PBEsol run on anatase-phase TiO2 in which 1 Be and 2 Ta replace Ti atoms in a cell of 8 formula units, lowest arrangement found, stress-free, space group P1, the ideal anatase cell's axes a ≤ b (remark: not checked against measurements; the cell is polar, so this may be a frozen ferroelectric's response; includes local shifts around the defects) finished: polarization P from ionic displacements and formal charges = 9.8 μC cm⁻²